First-principles data

With transition-state theory on optB88-vdW//r2SCAN+rVV10, we obtain for the reaction [C2F3O2]* + HfCp(NMe2)3 → NMe2* + [C2F3O2]Hf(C5H5)(NMe2)2* (HfCp(NMe2)3 = (cyclopentadienyl)tris(dimethylamido)hafnium) at a full inhibitor layer of CF3COOH (bound by CF3COOH → C2O2F3* + ½ H2; 6.1 per nm²) on bare Cu(111) (1.48 nm² cell, gas at 10 Pa) (remark: not checked against measurements; a surface atom is drawn up, over an unknown barrier; an unconfirmed saddle; its electronic state is in doubt; the adsorbed precursor is ionized, so this holds only at about one per cell; the product can fall back, so it assumes a further step that takes 1 s; with estimated vibrations) a log10 of the net turnover frequency in s⁻¹ at 150 °C, neglecting competing reactions of -14.4, a log10 of the net turnover frequency in s⁻¹ at 250 °C, neglecting competing reactions of -14.4 and a log10 of the net turnover frequency in s⁻¹ at 350 °C, neglecting competing reactions of -14.6.

Calculations on the reaction [C2H3O]* + Hf(NMe2)4 → NMe2* + [C2H3O]Hf(NMe2)3* (Hf(NMe2)4 = tetrakis(dimethylamido)hafnium) at a full inhibitor layer of acetic acid (bound by AcOH → C2H3O* + O* + ½ H2; 3.9 per nm²) on bare (110) face of molybdenum (1.54 nm² periodic slab model) with rev-vdW-DF2//r2SCAN+rVV10 (remark: not checked against measurements) yield a transition-state energy referenced to the reactants at infinite separation of 0.38 eV, an activation barrier from the adsorbed state of 1.14 eV and a reaction energy to the adsorbed products, relative to the separated reactants of -0.25 eV.